rhombohedral CrFrS2 [No. 166], spins parallel by WC+U → calculated bandgap 1.25 eV
trigonal Al5InAs4P2 [No. 156], at 6 GPa by WC → median ħω of optical transitions 4.473 eV
Ba2GdSbO6 [Fm-3m] by PBEsol → V/N 15.1 Å^3/atom
hexagonal CoNi3 [No. 194] by PET-OMat-S (machine-learned potential) → V/N 10.8 Å^3/atom
tetragonal Al5Co2Ta [No. 139] by SCAN+rVV10 → calculated bandgap 0.00 eV
ilmenite-type lithium niobate [No. 148], +1.5% uniaxial strain along [1-100] by PET-OMat-S (machine-learned potential) → E_strained − E_unstrained 0.977 meV/atom, σ (uniaxial, tension positive) 1.802 GPa
triclinic C14H16N2S6 [No. 2], at 4 GPa by HSE06+D3(BJ) → calculated bandgap 1.50 eV
tetragonal InZrSc2 [No. 123] by HSE12s → elastic-constant Debye temperature T_D 341.6 K
monoclinic SnBa2Te3 [No. 15], at 3 GPa by HSE06 → a-axis lattice constant 14.95 Å, lattice parameter b 6.731 Å, c lattice constant 9.395 Å, calculated density 5.745 g cm⁻³, nearest-neighbor distance averaged over all atoms 3.188 Å, shortest bond length from Sn to its first coordination sphere 2.981 Å
tetragonal In3Sc4N7 [No. 139], at 3 GPa by HSE06 → calculated bandgap 1.51 eV
monoclinic HgAg2SiS3Te [No. 8], -2% biaxial strain in the (010) plane by HSE06 → a-axis lattice constant 8.080 Å, lattice parameter b 8.225 Å, c lattice constant 7.005 Å, calculated density 5.734 g cm⁻³, nearest-neighbor distance averaged over all atoms 2.327 Å, shortest bond length from Si to its first coordination sphere 2.121 Å
trigonal ZrFr2H6 [No. 164] by RS-DDH → calculated bandgap 3.48 eV
Cu5Ag4 [I4/m], on the lattice of Pd5Ag4 by PBEsol → density of states within about 0.2 eV of the Fermi energy 0.318 states/eV per atom
monoclinic C14H4Te12 [No. 4] by mTASK → directional harmonic mean hole mass ⟨1/m_h*⟩⁻¹ 0.877 mₑ
Ru3CuAl2 [P3m1] by r2SCAN → incompressibility 210 GPa
orthorhombic Zr2TaC [No. 65] by PET-OMat-S (machine-learned potential) → enthalpy of formation -0.31 eV per atom
trigonal Ge2SnSSe2 [No. 164] by mBEEF → enthalpy of formation -0.13 eV per atom
Rh4AuMg3 [I41/amd], at 2.5 GPa by r2SCAN → volume change -1.589 %
rhombohedral Fe3VTa2 [No. 166], +1.5% biaxial strain in the (0001) plane by vdW-DF2 → magnetization M 0.40 μB per atom
monoclinic GaAlIn3P2As3 [No. 6], -1.6% uniaxial strain along [001] by PET-OMAD-S (machine-learned potential) → V/N 24.7 Å^3/atom
triclinic InHO [No. 2] by r²SCAN+D3(BJ) → incompressibility 34 GPa
trigonal barium tetragermanate [No. 150], +0.8% biaxial strain in the (11-20) plane by HSE06 → calculated bandgap 5.18 eV
cubic NiPtBa2O6 [No. 225] by OFR2 → magnetization M 0.40 μB per atom
rhombohedral sodium bismuth titanate [No. 146], +2.4% biaxial strain in the (0001) plane by r2SCAN → perpendicular strain ε_⊥ along the (0001) normal -1.218 %
tetragonal Pb4Sb2S [No. 139] by r2SCAN → density of states within about 0.2 eV of the Fermi energy 0.190 states/eV per atom
SrCaSb4O8 [Cm] by MACE-MPA-0+D3(BJ) (machine-learned potential) (remark: without LO-TO splitting) → highest-frequency Γ mode without LO–TO splitting 720 cm-1
monoclinic Cd2Pb2SSe3 [No. 8] by PBEsol → V/N 24.4 Å^3/atom
monoclinic potassium cyanamide [No. 12] by PBEsol → calculated bandgap 3.43 eV
Pt5Ni2Si2Ge2 [P3m1] by PET-OMat-S (machine-learned potential) (remark: without LO-TO splitting) → highest-frequency Γ mode without LO–TO splitting 364 cm-1
orthorhombic potassium aluminate, +0.8% biaxial strain in the (001) plane by PBEsol → static dielectric constant κ 8.5
CaNbVO6 [P-1], P-1 order with 67% unlike pairs by HSE06 → strong optical absorption onset E_onset at 10 μm⁻¹ 4.451 eV, reflectivity at 589 nm 13.65 %, index of refraction at 589 nm 2.172, k at 589 nm 0.000, index of refraction at 193 nm 2.565, k at 193 nm 0.810
tetragonal Ga2Hg2Sr [No. 129], +1% biaxial strain in the (110) plane by PBEsol (remark: doubtful) → density of states within about 0.2 eV of the Fermi energy 0.345 states/eV per atom